First-principles data

MACE-MPA-0 (machine-learned potential) gives LuTiSeO6 (P312) a G_H of 60.36 GPa, a VRH-averaged elastic modulus E of 158.6 GPa, a C11 of 227.1 GPa, a C12 of 106.9 GPa, a C13 of 106.1 GPa and a C33 of 190.0 GPa. SevenNet-l3i5+D3(BJ) (machine-learned potential) predicts that CaMg2As2 (P-3m1) has a G_H of 32.48 GPa, a VRH-averaged elastic modulus E of 81.94 GPa, a C11 of 101.2 GPa, a C12 of 40.62 GPa, a C13 of 37.31 GPa and a C33 of 84.55 GPa. PET-OMat-S (machine-learned potential) gives InGa3N3As (P3m1) a G_H of 52.57 GPa, a VRH-averaged elastic modulus E of 135.6 GPa, a C11 of 169.4 GPa, a C12 of 72.60 GPa, a C13 of 66.75 GPa and a C33 of 218.0 GPa. MACE-MPA-0 (machine-learned potential) gives SbP4TaO10 (Pc) a G_H of 20.64 GPa and a VRH-averaged elastic modulus E of 53.62 GPa. SevenNet-l3i5 (machine-learned potential) predicts that In8N7P (Cm) has a G_H of 40.17 GPa and a VRH-averaged elastic modulus E of 107.7 GPa. PET-OMat-S (machine-learned potential) gives Fe2NiCu (Cm) a G_H of 47.17 GPa, a VRH-averaged elastic modulus E of 127.5 GPa, a Poisson's ratio (Hill) of 0.351, a polycrystalline longitudinal sound velocity of 4.929 km s⁻¹, a shear sound speed (polycrystalline) of 2.363 km s⁻¹ and a θ_D from the mean sound velocity of 350.5 K. SevenNet-0 (machine-learned potential) gives CuAu-ordered Ga2SbAs (P-4m2) a G_H of 18.00 GPa, a VRH-averaged elastic modulus E of 47.72 GPa, a C11 of 70.51 GPa, a C12 of 26.24 GPa, a C13 of 36.49 GPa and a C33 of 71.52 GPa. PET-OMAD-S (machine-learned potential) predicts that MoWO5 (Amm2) has a G_H of 76.32 GPa and a VRH-averaged elastic modulus E of 205.9 GPa.